Calculated properties

ordered Fe3Sn0.5Ge0.5 (No. 123) by r2SCAN => D_calc 8.34 g/cm3, energy relative to competing phases 98 meV/atom, E_coh 4.34 eV per atom, electronic DOS g(EF) 0.53 per eV per atom
ScGa5As (P21/c) by r2SCAN => D_calc 5.65 g/cm3, energy relative to competing phases 70 meV/atom, E_coh 3.40 eV per atom, electronic DOS g(EF) 0.17 per eV per atom
Ag1 F3 Ge1 (No. 14) by r2SCAN => D_calc 5.09 g/cm3, E_coh 3.78 eV per atom
MnRuCu3As (Pm) by r2SCAN => D_calc 8.82 g/cm3, energy relative to competing phases 48 meV/atom, E_coh 4.16 eV per atom, electronic DOS g(EF) 0.29 per eV per atom
Al1 Fe1 (No. 123) by r2SCAN => D_calc 5.44 g/cm3, E_coh 4.33 eV per atom, electronic DOS g(EF) 0.501 per eV per atom [lab value: Al1 Fe1 (Pm-3m): density 5.6 g/cm³]
Mg2 O4 Si1 (No. 74) by r2SCAN => D_calc 3.48 g/cm3, energy relative to competing phases 162 meV/atom, E_coh 5.70 eV per atom [lab value: Mg2 O4 Si1 (olivine, Pnma): density 3.21 g/cm³]
N1 O4 Zr1 (No. 2) by r2SCAN+rVV10 => D_calc 3.72 g/cm3, energy relative to competing phases 56 meV/atom, E_coh 5.66 eV per atom
Ga2 S1 Sb2 (No. 187) by rev-vdW-DF2 => D_calc 4.51 g/cm3, energy relative to competing phases 273 meV/atom, electronic DOS g(EF) 0.10 per eV per atom
Ge1 Mo9 (No. 11) by r2SCAN => D_calc 10.04 g/cm3, energy relative to competing phases 50 meV/atom, E_coh 5.47 eV per atom, electronic DOS g(EF) 0.45 per eV per atom
As4 F7 Zr4 (No. 12), NSP calculation by r2SCAN+rVV10 => D_calc 5.62 g/cm3, E_coh 5.53 eV per atom, electronic DOS g(EF) 0.068 per eV per atom
Ag2 Cs2 Pa1 Te4 (No. 21) by r2SCAN+rVV10 => D_calc 5.91 g/cm3, energy relative to competing phases 132 meV/atom, E_coh 3.58 eV per atom
FeScTaO5 (P21/c) by r2SCAN+U => D_calc 5.83 g/cm3, energy relative to competing phases 15 meV/atom
GaNbO3 (Pc) by r2SCAN => D_calc 5.32 g/cm3, energy relative to competing phases 20 meV/atom, E_coh 5.92 eV per atom
GdIn2O4 (R-3m) by r2SCAN => D_calc 7.00 g/cm3, energy relative to competing phases 148 meV/atom, E_coh 5.17 eV per atom, electronic DOS g(EF) 0.12 per eV per atom
Tc1 W4 (No. 87) by revTPSS => D_calc 18.00 g/cm3, electronic DOS g(EF) 0.69 per eV per atom
Ta2ON2 (Cmcm) by r2SCAN => D_calc 11.50 g/cm3, energy relative to competing phases 193 meV/atom, E_coh 7.32 eV per atom, electronic DOS g(EF) 0.18 per eV per atom
Ni1 Pt1 Y1 (No. 74) by r2SCAN => D_calc 11.26 g/cm3, energy relative to competing phases 54 meV/atom, E_coh 5.68 eV per atom, electronic DOS g(EF) 0.44 per eV per atom
C3 Sc4 (No. 220) by r2SCAN+rVV10 => D_calc 3.87 g/cm3, energy relative to competing phases -57 meV/atom, E_coh 6.37 eV per atom
LaGa2P3 (Amm2) by r2SCAN+rVV10 => D_calc 4.53 g/cm3, energy relative to competing phases 63 meV/atom, E_coh 4.38 eV per atom, electronic DOS g(EF) 0.06 per eV per atom
As2 Ca1 O6 (No. 146) by r2SCAN => D_calc 4.29 g/cm3, energy relative to competing phases 136 meV/atom, E_coh 4.56 eV per atom
AlMo2N5 (P2/c) by r2SCAN => D_calc 3.53 g/cm3, energy relative to competing phases 291 meV/atom, E_coh 5.30 eV per atom
Ba4 Co1 S5 (No. 29) by r2SCAN => D_calc 4.24 g/cm3, energy relative to competing phases 25 meV/atom, E_coh 4.78 eV per atom
Bi8 Na19 O40 Sm13 (No. 1) by r2SCAN+rVV10 => D_calc 6.57 g/cm3, energy relative to competing phases 42 meV/atom
Mn1 N1 Nb1 (No. 129) by PBEsol => D_calc 8.32 g/cm3, energy relative to competing phases 92 meV/atom, electronic DOS g(EF) 0.77 per eV per atom
Ga3 Mo1 O8 Zn2 (No. 95) by r2SCAN => D_calc 6.32 g/cm3, energy relative to competing phases 39 meV/atom, E_coh 4.78 eV per atom
Bi1 O6 V3 (No. 19) by r2SCAN+U+rVV10 => D_calc 6.72 g/cm3, energy relative to competing phases 32 meV/atom
Cu1 O3 Ta1 (No. 167) by r2SCAN+U+rVV10 => D_calc 8.85 g/cm3
Ca1 Cu1 Mn2 O12 Tc4 (No. 71) by r2SCAN+U => D_calc 6.06 g/cm3, energy relative to competing phases 37 meV/atom
PuCmFe4 (R-3m) by r2SCAN => D_calc 12.00 g/cm3, energy relative to competing phases 24 meV/atom, E_coh 4.26 eV per atom, electronic DOS g(EF) 1.04 per eV per atom
In2 Sn1 Ti1 (No. 64) by r2SCAN => D_calc 6.44 g/cm3, energy relative to competing phases 229 meV/atom, E_coh 3.17 eV per atom, electronic DOS g(EF) 0.74 per eV per atom
In1 Nb2 (No. 139) by r2SCAN => D_calc 8.59 g/cm3, E_coh 5.14 eV per atom, electronic DOS g(EF) 0.681 per eV per atom
Ca5MgMn2As2F10 (R-3m) by r2SCAN+U => D_calc 3.60 g/cm3, energy relative to competing phases 80 meV/atom